r²SCAN gives Dy3NiAlS7 (P6_3) a modulus of rigidity of 39.1 GPa, a Young's modulus E of 98.8 GPa, a Poisson's ratio of 0.26, a crystal density of 5.47 g/cc, a B of 69.7 GPa and a universal anisotropy index (5G_V/GR + KV/KR − 6) of 0.05.